{"formula": "Au2CuSn", "sg": "Pm", "xc": "HLE17", "remark": "doubtful", "mean Fermi speed [10⁵ m/s]": 9.319}
{"formula": "Ca-Cu-Al compound CaCuAl6", "sg": "P4/mmm, No. 123", "xc": "DFT (r2SCAN)", "density ρ [g/cm^3]": 2.943, "mean nearest-neighbour (NN) spacing [Å]": 2.614, "cell length a [Å]": 4.182, "unit-cell parameter c [Å]": 8.568, "average distance from the Cu site to its 8 nearest neighbors [Å]": 2.516}